Rh2Ce3Si2 in Pbcm
functional: r²SCAN
largest on-site spin moment (sphere-integrated): 0.86 μ_B
energy of the lowest competing magnetic order relative to the lowest altermagnetic order: -8.5 meV per magnetic atom

U2BaTe5 in I4/mcm
functional: r²SCAN+rVV10
largest on-site spin moment (sphere-integrated): 2.15 μ_B
average spin splitting in the highest 1 eV of occupied states: 0.040 eV
average spin splitting in the lowest 1 eV of unoccupied states: 0.026 eV
energy of the lowest competing magnetic order relative to the lowest altermagnetic order: -0.4 meV per magnetic atom

Na2Mn2OSe2 in I4/mmm
functional: r²SCAN
largest on-site spin moment (sphere-integrated): 3.97 μ_B
average spin splitting in the highest 1 eV of occupied states: 0.588 eV
average spin splitting in the lowest 1 eV of unoccupied states: 0.20 eV
energy of the lowest competing magnetic order relative to the lowest altermagnetic order: 0.7 meV per magnetic atom

Au9Mn2Mg in P4/mmm
functional: r²SCAN
largest on-site spin moment (sphere-integrated): 4.40 μ_B

TiCoF6 in R-3
functional: r²SCAN+U
largest on-site spin moment (sphere-integrated): 2.66 μ_B

MnAs2F12 in P-1
functional: r²SCAN+U+rVV10
largest on-site spin moment (sphere-integrated): 4.29 μ_B

CrMo2Si in P4_2/mmc
functional: r²SCAN
largest on-site spin moment (sphere-integrated): 2.15 μ_B

Pt8Pd2Mn in C2/m
functional: r²SCAN
largest on-site spin moment (sphere-integrated): 4.04 μ_B

Sn6Fe4Mg in I-42m
functional: r²SCAN
largest on-site spin moment (sphere-integrated): 2.32 μ_B
energy of the lowest competing magnetic order relative to the lowest altermagnetic order: -124 meV per magnetic atom

AgTiSc in P4/nmm
functional: r²SCAN
largest on-site spin moment (sphere-integrated): 0.80 μ_B

Sr2CuSe3O9 in P-1
functional: r²SCAN
largest on-site spin moment (sphere-integrated): 0.68 μ_B

Bi2Gd3O8 in Cm
functional: r²SCAN
largest on-site spin moment (sphere-integrated): 6.87 μ_B

Ba2Cu2VF12 in P-1
functional: r²SCAN+U
largest on-site spin moment (sphere-integrated): 0.79 μ_B

BiNbTi6 in Amm2
functional: r²SCAN
largest on-site spin moment (sphere-integrated): 1.00 μ_B
energy of the lowest competing magnetic order relative to the lowest altermagnetic order: -17 meV per magnetic atom

V3Zn2O8 in C2/m
functional: r²SCAN+U
largest on-site spin moment (sphere-integrated): 0.80 μ_B

Mn5W2SiB2 in P4/mbm
functional: r²SCAN
largest on-site spin moment (sphere-integrated): 1.16 μ_B
energy of the lowest competing magnetic order relative to the lowest altermagnetic order: -37 meV per magnetic atom